CdF2 (cadmium fluoride), two-dimensional (2D) nanosheet, +3.2% uniaxial strain along the shortest lattice vector by GGA-PBEsol -> electron effective mass m* 0.55 m_e
rhombohedral Li4AgInGe2 (R-3m) by PET-OMat-S (machine-learned potential) (remark: without LO-TO splitting) -> highest-frequency Γ mode without LO–TO splitting 350 1/cm
rhombohedral NbMoAl10 (R-3) by GGA-PBE -> electronic density of states near the Fermi level (within about 0.4 eV) 0.222 states/eV per atom
trigonal NiZnSn2 (P-3m1) by DFT-LDA -> lowest q = 0 optical phonon frequency ν_opt (minus sign if imaginary) 137.6 1/cm
orthorhombic ordered Ga0.5Al0.5N (Pmn21) by GGA-PBE -> calculated direct gap Eg,dir 2.579 eV
Hf4S7Se (P3m1), -2.25% biaxial strain in the (0001) plane, other dimensions held by PBE+D3(BJ) -> avg. NN distance rNN 2.529 Å, minimum first-shell coordination distance d_min of S 2.517 Å, first-shell S bond distance (max.) 2.531 Å
LiNiO2 (Fd-3m) by GGA-PBE -> mass per unit volume 4.729 g/cm³, avg. NN distance rNN 2.012 Å, a 8.186 Å; vs lab value: LiNiO2 (layered, R-3m): density = 4.7 g/cm³
orthorhombic Na2ZnO2 (Ibam) by PBEsol+D3(BJ) (remark: doubtful: it includes the strain energy of another functional's geometry) -> E_form -1.41 eV per atom; vs lab value: Na2ZnO2 (phase not stated): formation enthalpy = -188 kcal/mol (298 K)